First-principles data

wolframite InTaO4 by PBE => harmonic mean of the directional hole effective masses 2.117 m_e
ZrNbN2 in P4/mmm by PW91 (remark: doubtful: it includes the strain energy of another functional's geometry) => heat of formation -1.40 eV atom⁻¹
tetragonal Cs2SnGeBr6 in P4/m by r2SCAN => harmonic mean of the directional hole effective masses 0.047 m_e
cubic ordered Hf0.75Ti0.25O2 in P-43m by PBEsol => ε_s 30.5
rhombohedral AuAg in R-3m, CuPt-type starting geometry by PET-OMAD-S (machine-learned potential) => relative total energy (R-3m phase taken as zero) -19.05 meV atom⁻¹
TiSi3O8 in R-3m, -1.5% biaxial strain in the (11-20) plane by LDA => calculated minimum direct band gap 4.373 eV
tetragonal RbFeBr4 in P4/mmm by LDA => magnetization M 0.00 μB per atom
orthorhombic ordered Mo0.75W0.25S2 in Imm2 by LDA (remark: doubtful: it includes the strain energy of another functional's geometry) => heat of formation -1.14 eV atom⁻¹